Compound	Space group	System	Method	Remark	Result
TaW5Mo6(001)	Immm	slab thickness = 13.4 Å	DFT-PBEsol	-	surface energy 3.3 J/m^2
Cu2ZnO4	R3m	-	r2SCAN+SOC	-	DOS near EF (about ±0.4 eV) 0.648 states/eV per atom
CuMoO4-III	P-1	-	SOGGA	not the ground state	calculated highest occupied to lowest unoccupied eigenvalue gap 0.000 eV
LaIrAl6	P4/mmm	Zr substituting for La, 1 in 4	DFT-PBEsol	-	DOS near EF (about ±0.4 eV) 0.339 states/eV per atom
Mn5Ni	P-62m	Al_Ni, 16.7% Al doping	DFT-r2SCAN	-	DOS near EF (about ±0.4 eV) 1.168 states/eV per atom
CuBC4N4	P-43m	Se_N, substituted fraction x = 1/16	r2SCAN0	-	total spin magnetic moment of the cell 1 Bohr magnetons; maximum atom-resolved spin moment 0.437 Bohr magnetons
D03 Fe3Ga	Fm-3m	Hg substituting for Ga, 1 in 8	MACE-MPA-0 (machine-learned potential)	-	ΔE_sub 2.1 eV
V2MoB4	Immm	-	DFT-HSE06	-	DOS near EF (about ±0.2 eV) 0.299 states/eV per atom